Computed values

clean W(110), reaction [C3H4F3S]* + HfCl4 → Cl* + [C3H4F3S]HfCl3 at a full inhibitor layer of CF3C2H4SH (bound by CF3C2H4SH → C3H4SF3* + ½ H2; 6.1 per nm²), less one molecule per cell,, cell footprint 1.48 nm², gas pressure set to 10 Pa; transition-state theory on rev-vdW-DF2//r²SCAN+rVV10 (remark: not checked against measurements; from a constrained structure, not a true saddle; the reference layer relaxed to a lower form; the top may be a constrained point on the way into the layer; with estimated vibrations); Arrhenius activation energy of the reaction from the adsorbed state (250 °C) 1.97 eV; log10 of the rate constant of the reaction from the adsorbed state in s⁻¹ (250 °C) -7.3; log10 of the reverse rate constant in s⁻¹ (250 °C) 1.2; log10 of the reaction probability per collision (250 °C) -22.0
chlorinated monoclinic HfO2(-111), with 2.3 terminal Cl and 6.9 bridging Cl per nm², reaction Mo(CO)6 → Mo(CO)5* + CO, 1.31 nm² cell, gas at 10 Pa; transition-state theory on rev-vdW-DF2//r²SCAN+rVV10 (remark: this method missed its lab check on sticking probabilities; includes the strain of a crowded layer); Arrhenius activation energy of the reaction from the adsorbed state (250 °C) 1.46 eV; log10 of the rate constant of the reaction from the adsorbed state in s⁻¹ (250 °C) 0.0; log10 of the reverse rate constant in s⁻¹ (250 °C) 7.6; log10 of the reaction probability per collision (250 °C) -14.1